compound & system & functional & remark & reaction energy from isolated reactants to isolated products [eV] \\
\hline
near-interfacial In DB backed by one O and two P in the Al$_{2}$O$_{3}$/InP(001) heterostructure (In-terminated substrate) & 0.4 Å into the InP from interface 2, the lower cation-terminated (001) face of InP against Al2O3, total charge 0, reaction: among the atoms of In• + HF, a step that breaks In-O, In-O, Al-O and O-H and forms In-O, In-O, In-O and O-H & r²SCAN+rVV10 & one path at one site in one model; not checked against measurements & 0.61 \\